First-principles data

Compound, Case, Method, Remark, Principal ⁸⁹Y hyperfine value (smallest in size) [MHz], Principal ⁸⁹Y hyperfine value (middle in size) [MHz], Principal ⁸⁹Y hyperfine value (largest in size) [MHz]
cubic Y2O3, "nearest-neighbor Ge_Y–Si_Y pair, charge +1, spin 1/2, on the Y site with 6 O at a mean 2.28 Å and the Y site with 6 O at a mean 2.28 Å, about C1 symmetry, nucleus: Y with 6 O at 2.25 to 2.37 Å, 3.79 Å from the atom with the most spin", HSE06, this charge is never the stable one; the isotropic part lacks core polarization, -6.22, -6.27, -8.62